Computed values

Task: estimate the r2SCAN+rVV10 result for the band of the Si-Cl stretch of Cl bonded to Si (mixed with the motion of the slab's own bonds; one mode per cell) at the reacting site before the step Cl* + H* → HCl(g) (with both atoms from the first of two neighbouring top atoms that aren't dimerised (SiH-Cl and GeH-H); each site atom also has an outer H) on Si(001)-2×1 with adsorbed H on all spectator sites (simulation cell of 2.4 nm²).
Answer: wave number (harmonic) 532 cm⁻¹ and harmonic frequency ω of the deuterated analog (D for H) 525 cm⁻¹

Task: estimate the r2SCAN+rVV10 result for a gain peak (mostly the O-H stretch of hydrogen-bonded OH bonded to Si) in the infrared difference spectrum (after less before, reacting groups only, field normal to the surface, 20 cm-1 line width) of the step O-MoCl4* + H2O → O-MoCl3(OH)* + HCl (earlier: MoCl5 binds at O-H and loses Cl as HCl) on SiO2(101) (α-cristobalite, 4.9 single silanols/nm²) (simulation cell of 1.6 nm²) (remark: such values missed their lab check in r2SCAN+rVV10; the product may have lower forms).
Answer: wave number (harmonic) 3653 cm⁻¹